Computed values

DFT-r2SCAN gives ScTi3C3N (R3m, No. 160) an energy of formation of -1.19 eV per atom. r2SCANh predicts that Zn8Ta7O24(PO4) (Pm, No. 6) has an energy of formation of -2.47 eV per atom. DFT-r2SCAN predicts that Cu2TiO3 (Cm, No. 8) has an energy of formation of -1.88 eV per atom. DFT-r2SCAN gives Cs2Zr27Bi18N18 (C2/m, No. 12) an energy of formation of -1.19 eV per atom. r2SCAN+rVV10 gives (As4SeS2)(As4S3)2 (P-1, No. 2) an energy of formation of -0.11 eV per atom. r2SCAN+rVV10 gives LiCa3AlAs2S2 (R3m) an energy of formation of -1.65 eV per atom. r2SCAN+rVV10 gives Pa2GeO6 (Cc) an energy of formation of -3.22 eV per atom. r2SCAN+U+rVV10 predicts that MnSc2O4 (Fd-3m, No. 227) has an energy of formation of -3.38 eV per atom. rev-vdW-DF2 gives AuTi3Cl5 (Cm, No. 8) an energy of formation of -1.36 eV per atom. r2SCAN+rVV10 gives InAsSe3 (R-3, No. 148) an energy of formation of -0.31 eV per atom. DFT-r2SCAN predicts that BeTiN2 (Pnma) has an energy of formation of -1.43 eV per atom. DFT-HSE06 predicts that CuAlSi2As4 (I-4, No. 82) has an energy of formation of -0.25 eV per atom. DFT-r2SCAN predicts that CuScTi9O20 (C2/m, No. 12) has an energy of formation of -3.21 eV per atom. DFT-r2SCAN gives Hf4Au3AlN2 (P-3m1, No. 164) an energy of formation of -0.98 eV per atom. DFT-r2SCAN gives Rb2Zr4O3N3 (P3m1, No. 156) an energy of formation of -2.17 eV per atom. r2SCAN+rVV10 predicts that bismuth oxide (Pa-3, No. 205) has an energy of formation of -1.30 eV per atom. In the lab, Bi2O3 (P21/c) shows a formation enthalpy of -573.9 kJ/mol. DFT-r2SCAN predicts that ordered K0.875Na0.125 (Fm-3m, No. 225) has an energy of formation of 0.02 eV per atom. r2SCAN+rVV10 predicts that RbSbO3 (P6_322, No. 182) has an energy of formation of -1.80 eV per atom. r2SCAN+rVV10 gives Na4W11Si18 (P4/nmm, No. 129) an energy of formation of -0.21 eV per atom. DFT-r2SCAN predicts that CuMnO2 (C2/m, No. 12) has an energy of formation of -1.52 eV per atom. DFT-r2SCAN predicts that TiGeSi (Fdd2) has an energy of formation of -0.43 eV per atom. DFT-r2SCAN predicts that Hf2In2N (R-3m, No. 166) has an energy of formation of -0.90 eV per atom. DFT-r2SCAN predicts that SrY11Zn2Se10 (P4/nmm, No. 129) has an energy of formation of -1.78 eV per atom. DFT-r2SCAN gives Ca11Si4O19 (Cm, No. 8) an energy of formation of -3.25 eV per atom.